First-principles data

formula, symmetry, functional, surface energy σ [J m⁻²]
Ti2Si(111) surface, "I4/mcm, #140", r2SCAN, 2.45